Calculated properties

- KLa2OsO6 (P21/c): r²SCAN splitting between the top valence band and the next same-spin band 0.00 eV
- CeBr$_3$Cl (Imma, no. 74): HSE06 calculated min. direct gap 1.96 eV, calculated band gap in the presence of spin-orbit coupling 1.83 eV, calculated spin-orbit-corrected direct band-gap energy 1.83 eV
- Sr3CuMnO6 (C2/c): r²SCAN+U electron DOS effective mass 9.8 m_0, conduction-band effective DOS at 300 K 7.7e+20 cm^-3, gap to the next-higher conduction band in the same spin channel 0.70 eV, valence-band hole effective mass 10 m_0, density of states effective mass of holes 13 m_0, effective valence band density of states (300 K) 1.2e+21 cm^-3
- CrFeIr6 (P4/mmm): r²SCAN bare Drude plasma energy 5.58 eV, lowest principal unscreened plasma frequency 5.31 eV, Q$_{LSP}$ (−ε′/ε″) at 633 nm 0.23, absorptance averaged over the solar spectrum in the opaque limit 27 %, VLT (10 nm film) 9 %, hyperbolic bandwidth 0.00 eV
- Sr$_2$InGa (P4/mmm, no. 123): r²SCAN shear modulus 24.0 GPa, elastic modulus 55.9 GPa, negative ratio of transverse to axial strain 0.16, volumetric mass density 4.74 g cm⁻³, inverse volume compressibility 27.7 GPa, universal anisotropy index (5G_V/G$_R$ + K$_V$/K$_R$ − 6) 0.40
- Cu$_2$InAlSe$_4$ (I$\bar{4}$2m, no. 121): r²SCAN + spin-orbit coupling valence-band Δ$_{SO}$ 0.10 eV, energy separation of the spin-split valence bands 0.00 meV, α (VB spin splitting) 0.14 eV Å, CB spin splitting 0.00 meV, spin-splitting strength α in the conduction band 0.24 eV Å
- Pd$_3$PtGe$_4$ (Pm, no. 6): r²SCAN imaginary part of the dielectric constant due to interband transitions at 0.5 eV 46, imaginary part of the dielectric constant due to interband transitions at 0.75 eV 37, imaginary part of the dielectric constant due to interband transitions at 1 eV 26, imaginary part of the dielectric constant due to interband transitions at 1.25 eV 23, imaginary part of the dielectric constant due to interband transitions at 1.5 eV 23, imaginary part of the dielectric constant due to interband transitions at 2 eV 22
- Ta$_4$VSi$_3$ (I4/mcm, no. 140): r²SCAN enthalpy of formation -0.65 eV per atom